DFT results

[r²SCAN+rVV10] Si(100)-(2×1), with one H on each dimer atom, reaction Si-H* + Ru(EtCp)(dmpd) → Si-Ru(EtCp)* + Hdmpd (Ru(EtCp)(dmpd) = (2,4-dimethylpentadienyl)(ethylcyclopentadienyl)ruthenium), 1.18 nm² cell (remark: not checked against measurements): reaction energy (from the separated reactants to the adsorbed products) = -0.56 eV, reaction energy (from the separated reactants to the separated products) = 1.14 eV, desorption energy of the gaseous product = 1.70 eV
[RPBE//rev-vdW-DF2] scission of chemisorbed Co(CO) into adsorbed Co and adsorbed CO on Al/Co-terminated CoAl(110) (remark: this method puts whole depositions too far uphill; may include the slab's own magnetism; the program warned about an electronic state): reaction energy (each species adsorbed separately) = -0.60 eV